Simulation summary

## amorphous SiO2 surface with an OH density of 4.1 nm⁻², reaction O-[C4H12NSi]* + AlMe2(OiPr) → O-AlMe(OiPr)* + [C4H12NSi]Me (AlMe2(OiPr) = isopropoxodimethylaluminium) at a full inhibitor layer of bis(dimethylamino)dimethylsilane (bound by SiMe2(NMe2)2 + H* → SiC4H12N* + C2H7N; 2.1 per nm²), less one molecule per cell,, 1.45 nm² of surface per supercell
r2SCAN+rVV10 results
remark: not checked against measurements; one patch of a glass that a learned potential made; the reference layer relaxed to a lower form; the slab has a lower form
transition-state energy relative to the separated reactants: 0.67 eV
activation barrier relative to the adsorbed state: 2.28 eV
ΔE_rxn (separated reactants → adsorbed products): -1.28 eV
reaction energy from the separated reactants to the separated products: -0.76 eV